DFT results

hydroxylated h-La2O3(0001) (10.0 OH nm⁻²), band of the bend of OH bonded to three La (mixed with the bend of OH bonded to two La; the 2nd highest in wavenumber of 4 such; one mode per cell) at the reacting site before the step O-H* + HfCl4 → O-HfCl3* + HCl, 1.2 nm² cell; rev-vdW-DF2 (remark: not checked against measurements; one of several forms of this termination); infrared band strength per cell for out-of-plane polarisation: 16 km/mol
α-cristobalite SiO2(101) with 4.9 single silanols per nm², band of the antisymmetric C-H stretch of CH3 bonded to Si (6 modes per cell) at the reacting site before the step O-SiMe3* + InMe3 → O-InMe2* + SiMe4 (earlier: SiMe3(NMe2) binds at O-H and loses NMe2 as HNMe2), 1.6 nm² cell; PBEsol (remark: not checked against measurements); infrared band strength per cell for out-of-plane polarisation: 7.7 km/mol